| Crystal | Symmetry | System | Theory | Surface energy per unit area [J m-2] |
|---|---|---|---|---|
| NiCuAl | Imm2, #44 | (100) face, t_film = 6.9 Å | PBE | 1.84 |